crystal & space group & theory & result \\
\hline
lithium protactinium vanadium telluride Li$_{3}$PaV$_{2}$Te$_{6}$ & C2/m & r2SCAN+rVV10 & effective mass of holes at 19° to the c-axis 4.8 m_0; hole mass 19° off the bc-plane normal 5.5 m_0; m$_{h}$* (∥ b) 9.2 m_0 \\
Sc-Ni-Sn compound Sc$_{4}$Ni$_{2}$Sn$_{5}$ & P2/m & DFT-r2SCAN & ħω_p 4.00 eV; rms Fermi velocity ⟨v_F²⟩^(1/2) 4.99 ×10⁵ m/s; resistivity–mean free path product (ρλ) 16.3 ×10⁻¹⁶ Ω m²; minimum plasma frequency 3.26 eV; ħω_p (max) 5.12 eV; best-axis ρλ 10.2 ×10⁻¹⁶ Ω m² \\
Fe-Ni-Pt compound FeNiPt$_{2}$ & P4/mmm & DFT-r2SCAN & average Bader volume of Fe 9.9 Å3; average Bader volume of Ni 10.2 Å3; average Bader volume of Pt 17.0 Å3 \\
Pd2Pt6In & C2/m & DFT-r2SCAN & 4d orbital population per Pd atom (occupied states) 9.3; mean energy of the filled palladium 4d states measured from the Fermi level -2.73 eV; 5d orbital population per Pt atom (occupied states) 9.0; mean energy of the filled platinum 5d states measured from the Fermi level -3.21 eV; 5s orbital population per In atom (occupied states) 1.0; mean energy of the filled indium 5s states measured from the Fermi level -7.28 eV \\